{"formula": "Nb₄InSiC₂", "sg": "P-6m2", "case": "neutral Nb self-interstitial, vs. pure elements, 32 atoms/cell", "xc": "DFT (PBEsol)", "E_form [eV]": 1.7}
{"formula": "La₂NiPtPd₄B", "sg": "I4mm", "xc": "MVS", "N(E) within ~0.4 eV of EF [states/eV per atom]": 0.378}
{"formula": "NbAuAl(110)", "sg": "I4mm", "case": "film thickness 8.4 Å", "xc": "DFT (PBEsol)", "N(E) within ~0.2 eV of EF [states/eV per atom]": 0.565}
{"formula": "CaZrO₃", "sg": "R-3", "xc": "DFT (PBEsol)", "theoretical bandgap energy [eV]": 4.8}
{"formula": "SnGe₃Si₂N₈", "sg": "C2/m", "xc": "AM05", "theoretical largest gap near EF [eV]": 1.783, "theoretical energy gap between occupied and unoccupied states [eV]": 1.783}
{"formula": "MgCuP", "sg": "P6₃/mmc", "case": "Ga-for-Mg substitution, 1-in-24 replacement", "xc": "r2SCAN meta-GGA", "N(E) within ~0.4 eV of EF [states/eV per atom]": 0.085}
{"formula": "NbW₃S₆Se₂", "sg": "Imm2", "case": "Sb-for-Se substitution, 1-in-4 replacement", "xc": "rVV10", "substitution energy E_sub [eV]": 2.0}
{"formula": "FeAl", "sg": "Pm-3m", "xc": "DFT (PBEsol)", "remark": "doubtful", "net μ_spin per cell [Bohr magnetons]": 10.65}
{"formula": "Nb₂WMoSe₈", "sg": "P3m1", "case": "neutral Se vacancy (site 7 of 8), vs. pure elements, 36 atoms/cell", "xc": "PET-OMat-S (machine-learned potential)", "remark": "doubtful: it includes the strain energy of another functional's geometry", "E_form [eV]": 2.6}
{"formula": "ScVAu4", "sg": "P4/mmm", "case": "Ag substituting for Au (next to 5 Au, 4 Sc and 1 V), 1 in 16", "xc": "DFT (PBEsol)", "substitution energy E_sub [eV]": 0.6}
{"formula": "Sr₂PdPt₃Sb₄", "sg": "P-4m2", "case": "neutral Pd antisite on the Sb site (site 3 of 3), vs. pure elements, 30 atoms/cell", "xc": "TM", "remark": "doubtful: it includes the strain energy of another functional's geometry", "E_form [eV]": 2.1}
{"formula": "Sr₂Bi₂O₂Se₃(010)", "sg": "C2/m", "case": "film thickness 8.1 Å", "xc": "DFT (PBEsol)", "ionisation energy [eV]": 4.5}